According to r²SCAN, defect chalcopyrite zinc gallium telluride has a high-frequency dielectric constant ε$_{∞}$ (r2SCAN) of 9.09.